Computed values

compound & case & method & remark & energy change on adsorption of the intact molecule (negative if bound) [eV] \\
\hline
a-SiO2 (4.1 OH/nm²) & (2,4-dimethylpentadienyl)(ethylcyclopentadienyl)ruthenium adsorbed on a full inhibitor layer of trimethoxy(propyl)silane (bound by Si(nPr)(OMe)3 + H* → SiC5H13O2* + CH4O; 2.8 per nm²), 1.45 nm² cell & optB88-vdW//r²SCAN+rVV10 & not checked against measurements; one patch of a glass that a learned potential made; the slab has a lower form & -0.88 \\